Computed values

| Crystal | System | Functional | Remark | Result |
|---|---|---|---|---|
| amorphous Al2O3 surface with an OH density of 7.2 nm⁻² | tetrakis(ethylmethylamido)hafnium adsorbed, surface cell area 2.22 nm², p = 10 Pa | transition-state theory on ωB97M-V//r²SCAN+rVV10 | not checked against measurements; includes a surface proton's move; one patch of a glass that a learned potential made; the slab has a lower form | log10 of the equilibrium fractional coverage by the intact molecule at 250 °C, ignoring reactions -3.0 |
| hydroxylated m-ZrO2(-111) surface (4.5 bridging OH/nm²) | tricarbonyl(trimethylenemethane)ruthenium adsorbed on a full inhibitor layer of (dimethylamino)trimethylsilane (bound by SiMe3(NMe2) + H* → SiC3H9* + C2H7N; 3.0 per nm²), less one molecule per cell,, surface cell area 1.33 nm², p = 10 Pa | transition-state theory on rev-vdW-DF2//r²SCAN+rVV10 | not checked against measurements; with estimated vibrations | log10 of the equilibrium fractional coverage by the intact molecule at 250 °C, ignoring reactions -7.0 |
| amorphous SiO2 with 4.1 OH per nm² | (tert-butyl)(dimethylamino)dimethylsilane adsorbed, 1.45 nm² cell, gas at 10 Pa | transition-state theory on optB88-vdW//r²SCAN+rVV10 | not checked against measurements; one patch of a glass that a learned potential made; the slab has a lower form | log10 of the equilibrium fractional coverage by the intact molecule at 250 °C, ignoring reactions -3.7 |
| NH2/NH-terminated amorphous Si3N4 (4.3 NH2/nm², 4.3 NH/nm²) | SiHCl3 adsorbed, surface cell area 1.16 nm², p = 10 Pa | transition-state theory on HSE06-D3(BJ)//r²SCAN+rVV10 | not checked against measurements; includes a surface proton's move; one patch of a glass that a learned potential made; the slab has a lower form | log10 of the equilibrium fractional coverage by the intact molecule at 250 °C, ignoring reactions -3.8 |
| bare (0001) face of ruthenium | methanethiol adsorbed, surface cell area 1.01 nm², p = 10 Pa | transition-state theory on optB88-vdW//r²SCAN+rVV10 | not checked against measurements | log10 of the equilibrium fractional coverage by the intact molecule at 250 °C, ignoring reactions -0.1 |
| bare (110) face of tungsten | tetrakis(dimethylamido)hafnium adsorbed on a full inhibitor layer of pyridine (bound by pyridine → C5H4N* + ½ H2; 4.7 per nm²), less one molecule per cell,, surface cell area 1.48 nm², p = 10 Pa | transition-state theory on optB88-vdW//r²SCAN+rVV10 | not checked against measurements; with estimated vibrations | log10 of the equilibrium fractional coverage by the intact molecule at 250 °C, ignoring reactions -6.1 |
| amorphous Ta2O5 surface with an OH density of 4.7 nm⁻² | bis(acetylacetonato)dioxomolybdenum adsorbed, surface cell area 1.27 nm², p = 10 Pa | transition-state theory on rev-vdW-DF2//r²SCAN+rVV10 | not checked against measurements; one patch of a glass that a learned potential made; the slab has a lower form | log10 of the equilibrium fractional coverage by the intact molecule at 250 °C, ignoring reactions -2.6 |
| bare TiN(100) surface | MoF6 adsorbed on a full inhibitor layer of acetic acid (bound by AcOH → C2H3O2* + ½ H2; 5.6 per nm²), less one molecule per cell,, surface cell area 1.78 nm², p = 10 Pa | transition-state theory on r²SCAN+rVV10 | not checked against measurements; with estimated vibrations | log10 of the equilibrium fractional coverage by the intact molecule at 400 °C, ignoring reactions 0.0 |
| bare Cu(111) | H2O adsorbed on a full inhibitor layer of butylphosphonic acid (bound by BuPO3H2 → PC4H10O3* + ½ H2; 5.4 per nm²), 1.48 nm² cell, gas at 10 Pa | transition-state theory on rev-vdW-DF2//r²SCAN+rVV10 | r2SCAN+rVV10 missed its lab check on layers' densities and losses; includes a rearrangement of the surface | log10 of the equilibrium fractional coverage by the intact molecule at 250 °C, ignoring reactions -13.9 |
| amorphous HfO2 surface with an OH density of 6.7 nm⁻² | (cyclopentadienyl)tris(dimethylamido)hafnium adsorbed on a full inhibitor layer of butanoic acid (bound by nPrCOOH + OH* → C4H7O2* + H2O; 5.0 per nm²), surface cell area 1.19 nm², p = 10 Pa | transition-state theory on HSE06-D3(BJ)//r²SCAN+rVV10 | not checked against measurements; one patch of a glass that a learned potential made; with estimated vibrations | log10 of the equilibrium fractional coverage by the intact molecule at 250 °C, ignoring reactions -8.7 |
| bare (110) face of molybdenum | MoOCl4 adsorbed on a full inhibitor layer of ethanol (bound by EtOH → C2H5O* + ½ H2; 5.9 per nm²), surface cell area 1.54 nm², p = 10 Pa | transition-state theory on rev-vdW-DF2//r²SCAN+rVV10 | not checked against measurements; the adsorbed precursor is ionized, so this holds only at about one per cell; with estimated vibrations | log10 of the equilibrium fractional coverage by the intact molecule at 400 °C, ignoring reactions 0.0 |
| amorphous TiO2 surface with an OH density of 4.1 nm⁻² | HfCl4 adsorbed on a full inhibitor layer of butanethiol (bound by BuSH + OH* → C4H9S* + H2O; 2.7 per nm²), surface cell area 1.46 nm², p = 10 Pa | transition-state theory on r²SCAN+rVV10 | not checked against measurements; one patch of a glass that a learned potential made; with estimated vibrations | log10 of the equilibrium fractional coverage by the intact molecule at 250 °C, ignoring reactions 0.0 |